DFT results

compound, symmetry, system, method, remark, density of states within about 0.2 eV of the Fermi level [states/eV per atom]
SrY4Rh5, P4/mmm, "(110)-oriented surface, film 9.6 angstroms in thickness", PBEsol, doubtful, 0.650
Ag7Cu2, P-1, "(100) surface, 9.3 Å film", r²SCAN, -, 0.257
Ca3IrIn3Ge2, P-62m, "(10-10)-oriented surface, film 6.3 angstroms in thickness", r²SCAN, -, 0.754
Mg3RhGa2, Immm, "(010)-oriented surface, film 8.8 angstroms in thickness", HSE06, -, 0.349